First-principles data

harmonic transition-state theory on rev-vdW-DF2 gives the reaction CH3CH2I* → CH2CH2I* + H* on Ru(0001) precovered with 1.3 PhEt per nm² (1.59 nm² cell, PhEt: ethylbenzene) (remark: this method missed its lab check on clean surfaces' barriers; any barrier to entering the layer is left out; may be too fast, as any rise to the separated fragments isn't counted; a reactant or product has no intact minimum; further bonds break past the saddle) a log10 of the probability of reaction per impinging gas molecule at 300 °C, provided the layer does not block it of 0.0.

harmonic transition-state theory on optB88-vdW//rev-vdW-DF2 predicts that the reaction HI* → H* + I* on Rh(111) precovered with 1.3 hfac per nm² (1.57 nm² cell, hfac: hexafluoroacetylacetonate) (remark: the same calculation in rev-vdW-DF2 missed its lab check on clean surfaces' barriers; any barrier to entering the layer is left out; the saddle is mainly another motion than the bond's breaking) has a log10 of the probability of reaction per impinging gas molecule at 300 °C, provided the layer does not block it of 0.0.

harmonic transition-state theory on optB88-vdW//rev-vdW-DF2 gives H₂O* dissociation to OH* + H* on N(CH₃)₂/Mo(321) with 3.6 N(CH₃)₂ species/nm² (supercell area of 1.11 nm²) (remark: the same calculation in rev-vdW-DF2 missed its lab check on clean surfaces' barriers; any barrier to entering the layer is left out) a log10 of the probability of reaction per impinging gas molecule at 300 °C, provided the layer does not block it of -0.3.

harmonic transition-state theory on RPBE//rev-vdW-DF2 predicts that the elementary step N₂O(ad) → N₂(ad) + O(ad) on acac-modified Ir(111) (ligand density 3.1 nm⁻²) (1.61 nm² cell, acac: acetylacetonate) (remark: the layer has a lower arrangement that the search missed; the search may have missed a lower arrangement of the layer) has a log10 of the probability of reaction per impinging gas molecule at 300 °C, provided the layer does not block it of -9.9.